When In-doped BaTiO3 perovskite with 1 In on Ti sites and 1 interstitial hydrogen per 8 f.u. (lowest arrangement found, stress-free, space group P1, pseudocubic axes a ≤ b ≤ c, single domain at 0 K and fixed strain) is calculated with DFT (PBEsol) (remark: the same calculation in r2SCAN+rVV10 missed its lab check; functionals disagree over twofold along one direction; the cell is polar, so this may be a frozen ferroelectric's response), the minimum eigenvalue of the total (electronic + ionic) dielectric tensor is 26.3, the intermediate principal static dielectric constant is 41.0 and the static dielectric constant εs (largest principal component) is 66.5. We ran rev-vdW-DF2//r2SCAN+rVV10 on ClF3 on the 2×1 Ge(100) surface, each dimer half OH- and half H-terminated, with the OH ends all on one side of the row (coverage 0.78 per nm², intact) (remark: not checked against measurements; at best metastable, as a reacted form is lower in r2SCAN+rVV10) and found that its binding energy to the surface (negative if bound) is -0.96 eV. When an O atom (bonded to 1 In and 3 Zn; 3.02 Å from the defect) at interstitial H (charge -1; as a hydroxyl; nearest metals Zn at 2.2 Å, In at 2.4 Å, In at 2.6 Å, Zn at 2.7 Å and Zn at 2.8 Å) in amorphous InGaZnO_x (In/Ga/Zn molar ratio 2/1/3) is calculated with HSE06 on r2SCAN geometries (remark: such values missed their lab check; a learned potential made the glass; it may ionize in a larger cell; metals trap two of the electrons, and in HSE06 such forms are almost never as stable as charge +1), the electric quadrupole coupling constant C_Q of the O-17 nucleus is 1.63 MHz. We ran G0W0@ωB97X-D3(BJ)//ωB97X-D3(BJ) on gaseous HfBr(NMe2) (name: bromo(dimethylamido)hafnium) (remark: not checked against measurements; the spin-orbit correction may lower a closed shell slightly too much) and found that its EB of occupied level 1 (numbered from the HOMO, degenerate levels grouped) is 6.7 eV, its EB of occupied level 2 (numbered from the HOMO, degenerate levels grouped) is 9.3 eV, its EB of occupied level 3 (numbered from the HOMO, degenerate levels grouped) is 10.6 eV, its EB of occupied level 4 (numbered from the HOMO, degenerate levels grouped) is 10.7 eV, its EB of occupied level 5 (numbered from the HOMO, degenerate levels grouped) is 11.5 eV and its EB of occupied level 6 (numbered from the HOMO, degenerate levels grouped) is 12.3 eV. When the ligand transfer F* + CH3COCl → Cl* + CH3COF, which hands Cl to a top Ga atom (originally bonded to 3 F and 2 O) on F-terminated β-Ga2O3(010) (11.6 F/nm²) (1.37 nm² cell) is calculated with ωB97M-V//r2SCAN+rVV10 (remark: not checked against measurements; the ligand ends on another atom; the surface is metastable, as it has a lower form), the overall reaction energy, separated reactants to separated products is -0.60 eV. When the one-electron reduction of aqueous [TiF5(H2O)]⁻ to [TiF5(H2O)]²⁻ is calculated with PBE0-D3(BJ)/SMD//B3LYP-D4 with 12 explicit outer waters (remark: the method's mean absolute error on like measurements is 0.19 V), the standard reduction potential E° versus the standard hydrogen electrode is -0.60 V. We ran LAK on r2SCAN geometries on an O atom (bonded to 2 In and 2 Ga; 2.91 Å from the defect) at an O vacancy (charge +2; the missing O was bonded to 2 In and 1 Ga; nearest metals In at 2.0 Å, In at 2.3 Å, Ga at 2.5 Å, In at 3.1 Å and In at 3.4 Å) in amorphous InGaZnO_x (In/Ga/Zn molar ratio 2/1/1) (remark: such values missed their lab check; a learned potential made the glass; includes a lasting rearrangement of the glass) and found that its electric quadrupole coupling constant C_Q of the O-17 nucleus is 3.22 MHz. We ran DD-r2SCAN on a defect pair of a sulfur-on-oxygen substitution and a fluorine-on-oxygen substitution in α-quartz SiO2 in P3_221 (net spin 1 μB at charge 0 and 0 μB at charge -1, in a metastable form at charge -1) (remark: one charge is never the lowest (negative U); such barriers missed their lab check, and real ones can be far lower) and found that its classical electron-capture energy barrier from the crossing of the configuration-coordinate curves, initial charge 0 is 0.67 eV and its activation barrier for capture of an electron at charge 0, Marcus model is 0.05 eV. When a surface Ga atom (bonded to 3 N, and to Mo of the adsorbate; level with the adsorbate-free surface's top heavy atom) beside intact adsorbed Mo(CO)6 on clean GaN(10-10) (coverage 1.01 per nm²) is calculated with r2SCAN ΔSCF on r2SCAN+rVV10 geometries (remark: its lab check passed, but had no case like this), the Ga 2p3/2 binding energy shift relative to the substrate peak is 0.97 eV, the Ga 2p3/2 core-level shift excluding final-state screening, relative to the same line of the substrate is 1.18 eV and the final-state term of ΔEB(Ga 2p3/2) relative to the substrate peak is -0.21 eV. When a defect pair of a zirconium-on-hafnium substitution and a tantalum-on-hafnium substitution in o-HfO2 in Pca2_1 (charge 0, spin 1/2, about C1 symmetry, nucleus: Hf with 7 O at 2.04 to 2.24 Å, 3.5 Å from the atom with the most spin) is calculated with hybrid DFT (HSE06) (remark: the electron may be partly the host's own), the spin density integrated over the atom's Voronoi cell is 0.003 electrons and the atomic d spin population ρd (PAW sphere) is 0.002 electrons. We ran HISS on interstitial O near the interface of orthorhombic HfO2(100) on amorphous SiO2 (0.1 Å into the orthorhombic HfO2 from interface 1, bonded to 1 Hf + 1 O at charge +1, bonded to 1 Hf + 1 Si at charge -2) (remark: one site in one model; the same calculation in HSE06 missed its lab check) and found that its effective correlation energy U (negative for negative-U behavior), charge state 0 is 1.15 eV and its effective correlation energy U (negative for negative-U behavior), charge state -1 is -1.28 eV. When an O atom (bonded to 3 Al at 1.80 to 1.85 Å; 4.0 Å from the defect's centre; 2.8 Å into the amorphous Al2O3 from the interface) at an O vacancy (charge +2; 0.5 Å into the amorphous Al2O3 from the interface) in a stack of amorphous ZrO2 on amorphous Al2O3 is calculated with r2SCAN ΔSCF on HSE06 geometries (remark: atoms' shifts narrowly missed their lab check; one small model of the interface; includes a wider rearrangement of the stack; not converged with the cell's size), the O 1s core-level shift relative to the same atom in the defect-free structure is 0.62 eV. We ran DFT (r2SCAN) on a Ga atom (bonded to 4 O; to 5 O without the defect; 2.38 Å from the defect) at interstitial H (charge +1; as a hydroxyl; nearest metals Ga at 2.3 Å, Ga at 2.4 Å, In at 2.8 Å, Ga at 2.9 Å and In at 3.0 Å) in amorphous In-Ga-Zn oxide (In:Ga:Zn = 1:2:1) (remark: not checked against measurements; a learned potential made the glass; includes a lasting rearrangement of the glass; without the cell's charged background, about 0.2 eV higher per unit of positive charge; with the core hole its sign may differ) and found that its initial-state Ga 1s core-level binding energy shift relative to the Ga average in the defect-free film is 0.26 eV and its ΔEB(Ga 1s, initial state) with respect to the same site in the defect-free cell is 0.31 eV. We ran transition-state theory with Eckart tunneling on PBE0-D3(BJ)//ωB97X-D3(BJ) (ωB97X-V for some structures) on the homogeneous gas-phase silylation step MoI4 + SiHCl3 → Mo(SiCl3)I3 + HI (remark: not checked against measurements) and found that its log10 of the bimolecular rate constant in cm³/(molecule·s) at 100 °C (high-pressure limit) is -29.1, its log10 of the bimolecular rate constant in cm³/(molecule·s) at 200 °C (high-pressure limit) is -26.0, its log10 of the bimolecular rate constant in cm³/(molecule·s) at 300 °C (high-pressure limit) is -24.0 and its log10 of the bimolecular rate constant in cm³/(molecule·s) at 400 °C (high-pressure limit) is -22.5. We ran transition-state theory on r2SCAN+rVV10 on Mg/NiAl(110) (single adatom, bare surface) (remark: this method missed its lab check on barriers) and found that its jump rate per path along the easiest diffusion direction at 25 °C is 7.7e+07 s⁻¹, its jump rate per path along the easiest diffusion direction at 100 °C is 8.4e+08 s⁻¹, its jump rate per path along the easiest diffusion direction at 250 °C is 1.3e+10 s⁻¹ and its jump rate per path along the easiest diffusion direction at 400 °C is 5.8e+10 s⁻¹. When a rhenium-on-boron substitution in Al7BN8 in Cm (an ordered alloy) is calculated with hybrid DFT (HSE06), the emission linewidth at 300 K for hole capture by the 0 charge state is 0.59 eV. We ran DFT (PBEsol) on wz-ZnS with a cation-site Ca concentration of 25% (stress-free, one quasi-random Zn36Ca12S48 cell, single domain) (remark: not checked against measurements) and found that its d33,f (clamped film, along c) is 9.10 pm/V. We ran transition-state theory on RPBE//r2SCAN+rVV10 on the reaction NH3(g) + CH3* → NH2* + CH4(g) (exchange with a surface group; the molecule's H atom bonds to the surface group's C atom, and the rest of the molecule stays on the surface) at a surface Ga atom on otherwise clean GaN(10-10) with one Si placed in the nearest top site of like kind that is not bonded to the site (a neighbouring N bears H, 1.32 nm² cell) (remark: not checked against measurements; a barrierless path may exist; its electronic state is in doubt) and found that its log10(rate/s⁻¹) per free site from the gas at 1 Torr, 1100 °C is 2.3, its log10 of the rate constant in s⁻¹ from the adsorbed state at 700 °C is 8.2, its log10 of the rate constant in s⁻¹ from the adsorbed state at 900 °C is 9.1 and its log10 of the rate constant in s⁻¹ from the adsorbed state at 1100 °C is 9.7. When Ir on Ti's site in rutile TiO2 in P42/mnm (net spin 3 μB at charge +2 and 2 μB at charge +1) is calculated with DFT (r2SCAN) (remark: depends on the cell's size; this method missed its lab check), the (2+/1+) CTL above the VBM is 0.57 eV and the (2+/1+) CTL below the CBM is 1.64 eV. We ran DFT (r2SCAN) on MgZnO2 (Pmc21) with Si on 6.25% of the Mg sites (1.3×10²¹ cm⁻³) (ordered alloy, periodic array of neutral dopants, at the undoped r2SCAN lattice, no spin-orbit coupling) (remark: the same calculation in HSE06 missed its lab check) and found that its Fermi energy EF above the valence-band maximum (VBM) is 4.048 eV, its increase in the optical absorption threshold energy is 1.415 eV, its electron Drude effective mass is 0.614 m_e and its bare plasma energy is 2.44 eV. We ran LAK on r2SCAN geometries on a Ga atom (neighbours O at 1.88, 1.90 and 1.90 Å; H at 2.13 Å; nearest metal Zn at 2.72 Å; 1.7 Å from the defect) with the most spin in its sphere at an O vacancy with one H 2.3 Å away (charge 0; as H on metal; the missing O was bonded to 1 Ga and 2 Zn; the metals nearest to the vacant site are Ga at 1.7 Å, Zn at 1.8 Å, Zn at 2.2 Å, Zn at 2.6 Å and Ga at 3.2 Å) in amorphous In-Ga-Zn oxide (In:Ga:Zn = 1:3:6) (remark: not checked against measurements; a learned potential made the glass; the isotropic part lacks core polarization; this form is never the stable one in HSE06) and found that its a_iso for ⁶⁹Ga is 2396 MHz, its ⁶⁹Ga principal HFCC (smallest in magnitude) is 2325 MHz, its principal ⁶⁹Ga hyperfine coupling constant of intermediate magnitude is 2327 MHz and its ⁶⁹Ga hyperfine coupling Azz (largest-magnitude principal value) is 2535 MHz. We ran ωB97M-V/SMD//B3LYP-D4 with no outer waters on aqueous [Cu(C6H8N3O2)(H2O)] (distorted trigonal planar, singlet, ligand bound by 1 amine N and 1 ring N, protonated at ring N; ligand, in any protonation state: L-histidinate) and found that its Cu partial atomic charge (IAO) is 0.72 e, its intrinsic atomic orbital charge on the L-histidinate ligand is -0.81 e, its aqua ligand charge (IAO) is 0.08 e and its net atomic charge of the most positive H from IAO population analysis is 0.436 e. We ran HSE06 + one-dimensional multiphonon theory on a magnesium-on-germanium substitution in α-quartz GeO2 (net spin 4 μB at charge +2 and 3 μB at charge +1, in a metastable form at charge +1) (remark: it has rearranged away from the named sites; the same atoms are lower as another defect; the spin is unsure; a real capture probably passes through an excited state; the repulsion is overstated; such values missed their lab check badly, and real capture can be far faster) and found that its direct MPE hole capture cross section at 300 K (initial charge +1) is 1.1e-23 cm², its direct MPE hole capture cross section at 450 K (initial charge +1) is 1.7e-22 cm², its nonradiative hole capture coefficient at 300 K, direct multiphonon emission, for a centre initially in charge state +1 is 4.1e-17 cm³/s and its activation energy of the hole capture cross section near 300 K for charge state +1 is 0.19 eV. We ran ωB97M-V/SMD//B3LYP-D4 on the fifth transition state in the aqueous cleavage of the Ge-N bond of GeF3-NHGe(OH)3 (a cluster model of the oxidised surface of a nitride of Ge) by OH⁻ (3 further explicit waters, etchant at 1 mol/L, associative path; at this point: Ge-N breaks) and found that its Ge-N Wiberg bond order (bond to the leaving group) is 0.06, its IAO net charge q(Ge) of the central atom is 1.84 e and its IAO charge on the leaving N is -0.97 e. We ran DFT (PBEsol) on the band of the symmetric C-H stretch of CH2 bonded to two C (one mode per cell) at the reacting site after the step Ru(chd)(CO)3 → Ru(chd)(CO)2* + CO (chd = 1,3-cyclohexadiene) on α-Al2O3(0001) (hydroxylated, bridging OH: 15.3 nm⁻²) (1.4 nm² cell) (remark: the product may have lower forms) and found that its mean bond length ⟨r⟩ of the stretching bonds is 1.108 Å. When a defect pair of a ruthenium monovacancy and carbon in an interstitial position in Ru2Si in Pnma (vacancy on the 4c Ru site whose nearest neighbor is Si at 2.44 Å, in a hole beside the vacant site) is calculated with DFT (r2SCAN) (remark: not checked against measurements; only metastable, as the same atoms are lower as a pair), the relative formation energy of C (most stable site = 0) under extreme Ru-rich conditions, at which a native defect forms at no energy cost is 1.33 eV, the relative formation energy of C (most stable site = 0) under extreme Si-rich conditions, at which a native defect forms at no energy cost is 0.64 eV and the relative formation energy of C (most stable site = 0) at chemical potentials midway between the two limits is 0.99 eV. When an In atom (neighbours O at 2.12, 2.12, 2.14, 2.17, 2.27 and 2.33 Å; nearest metal In at 3.10 Å) in non-crystalline In2O3 (defect-free, quenched sample 5) is calculated with LAK ΔSCF on r2SCAN geometries (remark: not checked against measurements; a learned potential made the glass), the In 3d chemical shift in binding energy, referenced to the average of all In sites in the defect-free film is -0.11 eV. We ran HSE06 ΔSCF on r2SCAN geometries on S on N's site next to Si on Al's site in wurtzite AlN in P63mc (charge 0, atom: Al with 3 N at 1.85 to 1.86 Å and 1 S at 2.24 Å, 2.2 Å from the defect) (remark: such values missed their lab check, which had only other elements) and found that its Al 2p core-level binding energy shift from the defect-free crystal is 0.21 eV. We ran HSE06 (partly with r2SCAN force constants) + T-matrix and Boltzmann transport on interstitial Ru in diamond cubic Si in Fd-3m (neutral, 2 unpaired electrons) (remark: the same calculation in r2SCAN missed its lab check; leaves out scattering by the defect's spin or reorientation; from a small supercell, whose images affect the defect strongly) and found that its threshold defect concentration (10% decrease in lattice thermal conductivity κ_lat, 300 K) is 2.8e+18 cm^-3 and its threshold defect concentration (50% decrease in lattice thermal conductivity κ_lat, 300 K) is 6.1e+19 cm^-3. When a magnesium-on-rhodium substitution in RhSi in Pnma is calculated with optB86b-vdW on r2SCAN geometries (remark: not checked against measurements), the solution energy of Mg relative to bulk Mg and bulk Rh is 1.87 eV. When a defect pair of a gallium-on-zirconium substitution and a fluorine-on-oxygen substitution in monoclinic ZrO2 in P2_1/c (charge +1, spin 1/2, on the O site with 3 Zr at a mean 2.09 Å, about C1 symmetry, nucleus: Ga with 5 O at 1.90 to 2.12 Å, part of the defect, 2.12 Å from the atom with the most spin) is calculated with hybrid DFT (HSE06) (remark: a lower, rearranged state exists; the sign means little, as η is near 1), the ⁶⁹Ga quadrupole coupling constant is 21.9 MHz and the electric field gradient asymmetry parameter is 0.96. We ran ωB97M-V/SMD//B3LYP-D4 on the first intermediate in the aqueous cleavage of the Si-Si bond of Si(SiH3)(OH)2-SiH3 (a cluster model of silicon) by HF (6 further explicit waters, etchant at 1 mol/L, associative path; at this point: adduct) and found that its Si(central)–Si(leaving) Wiberg index is 0.91, its IAO net charge q(Si) of the central atom is 1.12 e, its IAO charge on the leaving Si is 0.30 e and its Wiberg index of the Si–F bond just formed is 0.41.